{"compound": "rhombohedral LiCo3Fe3SiGe3", "space_group": "R3m, #160", "method": "PET-OMat-S (machine-learned potential)", "θD^el [K]": 458.7}
{"compound": "cubic Cd4SO3", "space_group": "Pm-3m, #221", "method": "DFT (PBEsol)", "θD^el [K]": 337.7}
{"compound": "monoclinic Hf2GeSiO8", "space_group": "C2/m, #12", "method": "MACE-MPA-0 (machine-learned potential)", "θD^el [K]": 587.3}
{"compound": "trigonal Hg3Zn3Se3Te2S", "space_group": "P31m, #157", "method": "PBE+D3(BJ)", "θD^el [K]": 173.1}
{"compound": "rhombohedral ScGaAlInO6", "space_group": "R3, #146", "method": "SevenNet-0 (machine-learned potential)", "θD^el [K]": 522.5}
{"compound": "hexagonal TaVNb4N6", "space_group": "P-62m, #189", "method": "PET-MAD-S 1.6 (machine-learned potential)", "θD^el [K]": 714.4}
{"compound": "trigonal Ge7C", "space_group": "P3m1, #156", "method": "DFT (PBEsol)", "θD^el [K]": 361.5}
{"compound": "monoclinic Be2LaScO5", "space_group": "Cc, #9", "method": "SevenNet-l3i5 (machine-learned potential)", "θD^el [K]": 497.5}
{"compound": "monoclinic GeSi3C3Sn", "space_group": "Cm, #8", "method": "PET-MAD-S 1.6 (machine-learned potential)", "θD^el [K]": 665.0}
{"compound": "Bi3YLu2O9", "space_group": "P31m", "method": "SevenNet-0 (machine-learned potential)", "θD^el [K]": 203.4}
{"compound": "rhombohedral Ni2HfTiO6", "space_group": "R3, #146", "method": "CHGNet 0.3.0 (machine-learned potential)", "θD^el [K]": 425.0}
{"compound": "monoclinic Mg2SnGeO6", "space_group": "Cm, #8", "method": "rigid-ion Morse (force field)", "θD^el [K]": 505.4}
{"compound": "zinc-blende GaAs", "space_group": "F-43m", "method": "DFT (PBE)", "θD^el [K]": 322.6, "experimental value": "Debye temperature 360 K (effective value at 300 K)"}
{"compound": "tetragonal ordered K0.5Na1.5Ga3", "space_group": "I4mm, #107", "method": "PET-MAD-S 1.6 (machine-learned potential)", "θD^el [K]": 233.1}
{"compound": "monoclinic W2MoN3", "space_group": "Cm, #8", "method": "DFT (PBE)", "θD^el [K]": 524.1}
{"compound": "orthorhombic Ga4CO4", "space_group": "Cmc2_1, #36", "method": "MACE-MPA-0 (machine-learned potential)", "θD^el [K]": 404.4}
{"compound": "monoclinic ordered PbS0.5Se0.5", "space_group": "Cm, #8", "method": "DFT (PBE)", "θD^el [K]": 158.9}
{"compound": "monoclinic ZnSnPAs", "space_group": "Cc, #9", "method": "DFT (PBE)", "θD^el [K]": 303.3}
{"compound": "tetragonal FeRu", "space_group": "P4/mmm, #123", "method": "DFT (PBE)", "θD^el [K]": 569.9}
{"compound": "Co2RuNi2Si10", "space_group": "Imm2", "method": "GFN1-xTB (tight binding)", "θD^el [K]": 300.1}
{"compound": "L12 Cu3Ag", "method": "PET-MAD-S 1.6 (machine-learned potential)", "θD^el [K]": 308.9}
{"compound": "cubic Pt3Au", "space_group": "Pm-3m, #221", "method": "DFT (PBEsol)", "θD^el [K]": 237.5}
{"compound": "tetragonal BaCaMoWO8", "space_group": "I-4, #82", "method": "PET-OMat-S (machine-learned potential)", "θD^el [K]": 286.1}
{"compound": "cubic PdSeS", "space_group": "P2_13, #198", "method": "PET-OMAD-S (machine-learned potential)", "θD^el [K]": 217.2}